Q: What does TASK give for SnSr₂O₄ (Cmce, #64)?
A: The theoretical offset of the lowest direct gap above the band gap from the TASK meta-GGA is 0.08 eV.

Q: What does TASK give for GeP₂S₆ (R3, #146)?
A: The theoretical offset of the lowest direct gap above the band gap from the TASK meta-GGA is 0.00 eV.

Q: What does TASK give for monoclinic HfO2 (P21/c)?
A: The theoretical offset of the lowest direct gap above the band gap from the TASK meta-GGA is 0.07 eV.

Q: What does TASK give for K₂TeO₃ (P3̄, #147)?
A: The theoretical offset of the lowest direct gap above the band gap from the TASK meta-GGA is 0.20 eV.

Q: What does TASK give for CaSr₃S₄ (Cmmm, #65)?
A: The theoretical offset of the lowest direct gap above the band gap from the TASK meta-GGA is 0.00 eV.

Task: estimate the TASK result for Zn₂CdMg₂Se₅ (Imm2, #44).
Answer: theoretical offset of the lowest direct gap above the band gap from the TASK meta-GGA 0.01 eV

Task: estimate the TASK result for AlInTe₃ (Cc, #9).
Answer: theoretical offset of the lowest direct gap above the band gap from the TASK meta-GGA 0.17 eV

Task: estimate the TASK result for orthorhombic perovskite GaLaO₃.
Answer: theoretical offset of the lowest direct gap above the band gap from the TASK meta-GGA 0.11 eV